HSE06-D3(BJ)//r2SCAN+rVV10 gives the etch reaction FeF3(s) + 2 Hacac(g) → FeF(acac)2(g) + 2 HF(g) of FeF₃ bulk (R-3c) (remark: only r2SCAN+rVV10 has a lab check's verdict) a net reaction energy per atom removed of 1.42 eV.